Simulation summary

Within PBEsol, Cl substituting for O in BaSc2O4 (I41/amd) (1 in 16) (remark: doubtful: the moment doesn't fit the electron count, so bands are partly filled on this k-mesh) is found to have a total magnetization of the cell of 0.500 μ_B and a maximum site-projected spin moment of 0.088 μ_B.
A (100)-oriented surface of tetragonal WCo2Pt (No. 119) (3.7 Å film) was studied in HSE06, where its WF equals 4.67 eV.